Calculated properties

## C9H8O (P21/c)
HSE06 results
computed minimum direct band gap: 3.56 eV
computed E_g^SOC: 3.47 eV

## Y2Sc3 (I4/mmm)
r2SCAN results
largest sphere-integrated spin magnetic moment: 0.64 μB